BiZrHf (I4mm) | MACE-MPA-0 (machine-learned potential) | E_form: -0.21 eV/atom
Pb4GeSe5 (I4) | SevenNet-0 (machine-learned potential) | E_form: -0.50 eV/atom
Sn3MgO4 (C2/m) | r2SCAN meta-GGA (remark: doubtful: it includes the strain energy of another functional's geometry) | E_form: -1.70 eV/atom
SnAgCuS2Se (P21) | r2SCAN meta-GGA | E_form: -0.35 eV/atom
Fe6BGe2 (P-62m) | WC | E_form: -0.22 eV/atom
CuSiAsS (R3m) | r2SCAN+SOC (remark: doubtful: it includes the strain energy of another functional's geometry) | E_form: -0.37 eV/atom
Pb4SrSe4S (Immm) | BEEF-vdW | E_form: -0.92 eV/atom
ZnMoZrHf (F-43m) | optB86b-vdW (remark: doubtful: it includes the strain energy of another functional's geometry) | E_form: -0.13 eV/atom